{"compound": "BaSr₂Zr₂PbO₉", "space_group": "P3m1", "method": "DFT-r2SCAN", "remark": "doubtful: the cell and its end members may not have kept one structure", "ΔE_mix vs. P-3m1 Ba₃Zr₂PbO₉ and P-3m1 Sr₃Zr₂PbO₉ [meV per atom]": 0.459}